crystal, functional, remark, result
dissociation of adsorbed PFO into adsorbed PF and O on Ru(0001), harmonic transition-state theory on rev-vdW-DF2, this method missed its lab check on barriers, "log10 k_fwd (s⁻¹) at 200 °C 3.0; log10 k_fwd (s⁻¹) at 300 °C 4.7; log10 k_fwd (s⁻¹) at 400 °C 6.0; 300 °C reverse rate constant per site at unit coverages, log10(k/s⁻¹) -1.2"
the reaction MoF5* → MoF4* + F* on Mo(110), harmonic transition-state theory on optB88-vdW//rev-vdW-DF2, the same calculation in rev-vdW-DF2 missed its lab check on barriers; it probably has a faster way to split, "log10 k_fwd (s⁻¹) at 200 °C 11.3; log10 k_fwd (s⁻¹) at 300 °C 11.5; log10 k_fwd (s⁻¹) at 400 °C 11.6; 300 °C reverse rate constant per site at unit coverages, log10(k/s⁻¹) 5.7; base-10 logarithm of the reactive sticking coefficient at 300 °C 0.0"